DFT results

Formula & Space group & Case & Theory & Remark & Result \\
\hline
Bi$_{2}$TeI & R$\bar{3}$m & - & r2SCAN + SOC & The undoped crystal's own electrons and holes change the coefficient by 10 μV/K or more up to 10²⁰ per cm³ at 300 K, up to 10²⁰ at 600 K and up to 10²¹ at 900 K, and the second set's often at heavier doping and lower temperature too. Those values, of which some even have their sign reversed, hang on the overlap, and on giving electrons and holes the same relaxation time. r2SCAN can close a real gap. HSE06 gives these bands no gap & Seebeck coefficient at zero doping and 300 K with 1/τ(E) ∝ DOS(E) -75 μV/K; Seebeck coefficient at zero doping and 600 K with 1/τ(E) ∝ DOS(E) -43 μV/K; Seebeck coefficient at zero doping and 900 K with 1/τ(E) ∝ DOS(E) -18 μV/K \\
Ca6Se5 & C2/m & - & r2SCAN+rVV10 & - & E$_{hull}$ 50 meV atom⁻¹; E$_{coh}$ per atom 4.51 eV atom⁻¹; crystal density 3.47 g/cc \\
Sr2TiSnO6 & C2/m & - & r²SCAN & - & volume 13 Å^3/atom \\
Cu$_{2}$TiTe$_{3}$ & C2/m & conduction-band electrons & r2SCAN + SOC & The undoped crystal's own electrons and holes change the coefficient by 10 μV/K or more up to 10²⁰ per cm³ at 300 K, up to 10²⁰ at 600 K and up to 10²¹ at 900 K, and the second set's often at heavier doping and lower temperature too. Those values, of which some even have their sign reversed, hang on the overlap, and on giving electrons and holes the same relaxation time. r2SCAN can close a real gap. HSE06 gives these bands a gap of 0.32 eV & thermoelectric power at 900 K and a carrier density of 1e+18 cm⁻³ 30 μV/K; thermoelectric power at 900 K and a carrier density of 1e+19 cm⁻³ 27 μV/K; thermoelectric power at 900 K and a carrier density of 1e+20 cm⁻³ -2 μV/K; thermoelectric power at 900 K and a carrier density of 1e+21 cm⁻³ -69 μV/K \\
SrB4O6F2 & P-1 & - & r²SCAN & - & electronic contribution to the dielectric constant 2.24; phonon contribution to the static permittivity 2.49; refractive index 1.50; birefringence δ 0.125; reflectivity below the band gap 0.040; electronic polarizability α$_{e}$ 11.1 Å³ per formula unit \\
Cs$_{2}$HgF$_{4}$ & I4/mmm & hole transport & r2SCAN + SOC & - & thermoelectric power at room temperature and a carrier density of 1e+18 cm⁻³ 580 μV/K; thermoelectric power at room temperature and a carrier density of 1e+19 cm⁻³ 383 μV/K; thermoelectric power at room temperature and a carrier density of 1e+20 cm⁻³ 196 μV/K; thermoelectric power at room temperature and a carrier density of 1e+21 cm⁻³ 123 μV/K \\
InAl3As4 & P-43m & - & r²SCAN & - & highest polar LO phonon frequency 382 cm^-1 \\
AlSnSbO$_{6}$ & P$\bar{3}$1c & 300 K & r²SCAN & - & median mean free path (MFP) of heat-conducting phonons 98 nm; κ-weighted median phonon speed 3.9 km s⁻¹; median relaxation time of heat-carrying phonons 21 ps \\
YRuGa$_{3}$ & Pm$\bar{3}$m & - & r²SCAN & - & formation energy from the elements -0.6 eV atom⁻¹ \\
Sr$_{2}$PdTiO$_{6}$ & I4/m & conduction-band electrons & r2SCAN + SOC & The undoped crystal's own electrons and holes change the coefficient by 10 μV/K or more up to 10¹⁸ per cm³ at 900 K, and the second set's often at heavier doping and lower temperature too. Those values hang on the gap, and on giving electrons and holes the same relaxation time. r2SCAN usually makes a gap too narrow. HSE06 gives these bands a gap of 2.27 eV & thermoelectric power at room temperature and a carrier density of 1e+18 cm⁻³ -549 μV/K; thermoelectric power at room temperature and a carrier density of 1e+19 cm⁻³ -352 μV/K; thermoelectric power at room temperature and a carrier density of 1e+20 cm⁻³ -169 μV/K; thermoelectric power at room temperature and a carrier density of 1e+21 cm⁻³ -54 μV/K \\
wurtzite AlN & P63mc & holes & PBEsol on HSE06 bands + SOC & - & drift mobility at room temperature 62 cm2/V·s; weighted mobility (T = 300 K) 130 cm2/V·s; diffusion coefficient D at room temperature 1.6 cm²/s; transport relaxation time τ at room temperature 35 fs; acoustic phonon contribution to resistivity (to the nearest 5%) 50; transport effective mass at room temperature 0.99 m_0 \\
Ag$_{2}$CdSiTe$_{4}$ & I$\bar{4}$2m & - & HSE06 + SOC & - & intrinsic Seebeck coefficient along the a axis at 600 K -500 μV/K; intrinsic Seebeck coefficient along the a axis at 900 K -339 μV/K; Seebeck tensor component S$_{cc}$ at 600 K without doping -457 μV/K; Seebeck tensor component S$_{cc}$ at 900 K without doping -279 μV/K \\
BeIn$_{2}$Se$_{4}$ & I$\bar{4}$2m & - & r2SCAN+rVV10 & - & phonon free energy at 50 K 33 meV atom⁻¹; phonon free energy at 100 K 28 meV atom⁻¹; phonon free energy at 200 K 7 meV atom⁻¹; phonon free energy at 298 K -24 meV atom⁻¹; phonon free energy at 600 K -163 meV atom⁻¹; phonon free energy at 1000 K -406 meV atom⁻¹ \\
Ag5F7 & P-1 & - & r²SCAN & - & magnetic moment per atom 0.0 Bohr magnetons per atom \\
Mg$_{2}$TiSnO$_{6}$ & R3 & - & r²SCAN & - & n (E ⊥ c) 2.078; refractive index for light polarized along the c axis 2.057 \\
Y$_{5}$Ge$_{4}$ & Cmce & - & r²SCAN & - & mean force-constant self-term for Y 100 N/m; mean force-constant self-term for Ge 91 N/m \\